| Compound | Space group | Case | Theory | Remark | Highest Γ-point phonon frequency [cm⁻¹] |
|---|---|---|---|---|---|
| cubic Cd6HfO8 | Fm-3m | keeping the Ca6HfO8 lattice | DFT-PBEsol | without LO-TO splitting | 574 |